r2SCAN+rVV10 run on bare Ir(111), band of the antisymmetric C-H stretch of CH3 bonded to Ir (2 modes per cell) at the reacting site after the step SiMe3* → SiMe2* + Me* (earlier: SiMe3(NMe2) dissociates at its bond to NMe2), 1.0 nm² cell (remark: such values missed their lab check in r2SCAN+rVV10; the product may have lower forms) finished: harmonic wavenumber of the band's lowest mode = 3087 cm-1, harmonic wavenumber of the band's highest mode = 3099 cm-1
PBEsol on rescaled r2SCAN geometries run on cubic Mo [Im3̄m, cubic], Ti_Mo–F_Mo pair (with F off-center), 108-site supercell, 3.79 Å apart, on lattice sites 4.46 Å apart, sharing 2 host neighbours, F beside 5 Mo (remark: the same calculation in r2SCAN missed its lab check on indium's pairs in Cu and Ag; may include binding to the vacancy beside F) finished: binding energy (positive if they attract) = -0.011 eV
DFT (PBEsol) run on hydroxylated m-HfO₂(1̄11) (2.3 terminal OH and 2.3 μ-OH per nm²), band of the Si-O stretch of O bonded to three Hf and Si (mixed with the bend of OH bonded to two Hf; 2 modes per cell) at the reacting site after the step O-H* + Si2Cl6 → O-Si(SiCl3)Cl2* + HCl (SiCl3 = trichlorosilyl), 1.3 nm² cell (remark: not checked against measurements; the product may have lower forms) finished: infrared intensity (per cell, field normal to the surface) = 31 km/mol
binary-encounter-Bethe (BEB) theory on G0W0 levels//ωB97X-D3(BJ) run on gaseous CFBr3, name: tribromofluoromethane (remark: not checked against measurements) finished: total electron-impact ionization cross section at 100 eV = 14.2 Å², total electron-impact ionization cross section at 200 eV = 11.1 Å², total electron-impact ionization cross section at 500 eV = 6.41 Å², total electron-impact ionization cross section at 1000 eV = 3.87 Å²
LAK on r2SCAN geometries run on a-InGaO (In:Ga = 1:1), In atom (bonded to 6 O at 2.05 to 2.35 Å), defect-free, quenched sample 6 (remark: such values missed their lab check, which had only other elements; a learned potential made the glass) finished: quadrupole coupling C_Q of ¹¹⁵In = 280 MHz
r2SCAN+rVV10 with HSE06 band edges run on trigonal Te, Mnᵢ center (remark: an unsure finite-size correction; a lower state may be missing; unreliable, as a larger cell changes the relaxation energy greatly; this method missed its lab check on levels) finished: relaxation energy (hole capture at charge +1) = 0.37 eV
ωB97M-V/SMD//B3LYP-D4 run on reaction [Si(OH)₃–OB(OH)₃]⁻(aq) + H₂F₃⁻(aq) (Si–O cleavage, borosilicate glass cluster model), 3 further explicit waters, etchant at 1 mol/L, associative path (remark: this method missed its lab check; continuum solvation is poor at so high a charge) finished: Gibbs energy of the reactant complex relative to the separated reactants (25 °C) = -3.7 kJ/mol, Gibbs energy of the first transition state relative to the separated reactants (Si-F forms, 25 °C) = 38.9 kJ/mol, Gibbs energy of the first intermediate relative to the separated reactants (adduct, 25 °C) = 31.2 kJ/mol, Gibbs energy of the second transition state relative to the separated reactants (H transfer, 25 °C) = 36.7 kJ/mol, Gibbs energy of the second intermediate relative to the separated reactants (adduct, 25 °C) = 14.8 kJ/mol, Gibbs energy of the third transition state relative to the separated reactants (Si-O breaks, 25 °C) = 17.7 kJ/mol
LAK ΔSCF on r2SCAN geometries run on amorphous Ga-Zn oxide (Ga:Zn = 1:2), O atom (neighbours Ga at 1.85 Å (which has 4 O), Ga at 1.91 Å (3 O), Zn at 1.94 Å (4 O); 3.21 Å from the defect) at an O vacancy (charge 0; the missing O was bonded to 3 Ga; nearest metals Ga at 1.4 Å, Ga at 1.7 Å, Ga at 2.4 Å, Zn at 3.4 Å and Zn at 3.7 Å) (remark: not checked against measurements; a learned potential made the glass; includes a lasting rearrangement of the glass) finished: core-level O 1s binding-energy shift (relative to its element's mean in the defect-free film) = 0.04 eV
ωB97X-D3(BJ) run on gas-phase oxidative-addition pathway from Ir(CH₂CHCH₂)(CO)₃ + CH₃OH to IrH(CH₂CHCH₂)(CH₃O)(CO)₃ finished: activation entropy at 298 K and 1 bar (from separated reactants, singlet path) = -152.9 J/(mol K), zero-point contribution to the activation enthalpy (from separated reactants, singlet path) = -9.6 kJ/mol
DFT (r2SCAN) run on germanium vacancy (V_Ge) in the vicinity of the Ge(001)-HfO₂ interface, 7.5 Å into the Ge from interface 1, the upper (001) face of Ge against HfO2, at a site bonded to 4 Ge (remark: one site in one model; shallow levels aren't counted) finished: stable charge with the Fermi level at the VBM of Ge = -1 e, stable charge with the Fermi level at the CBM of Ge = -2 e
r2SCAN + transition-state theory with a kT/h prefactor run on a Si dangling bond (backed by two N and one O) near the interface of Si4O5N2 on Si(001), 4.1 Å into the amorphous Si4O5N2 from interface 1, total charge 0, reaction: Si-H + HCl → Si-Cl + H2 (remark: one path at one site in one model; not checked against measurements) finished: log10 of the zero-point-corrected forward rate per second (at 125 °C) = 5.6, log10 of the zero-point-corrected forward rate per second (at 400 °C) = 8.8, log10 of the zero-point-corrected reverse rate per second (at 125 °C) = 4.2, log10 of the zero-point-corrected reverse rate per second (at 400 °C) = 8.0
DFT (r2SCAN) run on amorphous In-Ga-Zn oxide (In:Ga:Zn = 5:1:6), O atom (bonded to 4 Zn; 2.63 Å from the defect) at an O vacancy holding one H (charge +1; as H on metal; the missing O was bonded to 2 In and 2 Zn; nearest metals Zn at 1.7 Å, In at 2.0 Å, In at 2.6 Å, Zn at 2.8 Å and Zn at 3.0 Å) (remark: not checked against measurements; a learned potential made the glass; without the cell's charged background, about 0.2 eV higher per unit of positive charge; with the core hole its sign may differ) finished: initial-state O 1s binding-energy shift (relative to its element's mean in the defect-free film) = 0.47 eV, initial-state O 1s binding-energy shift (relative to the same atom without the defect) = 0.44 eV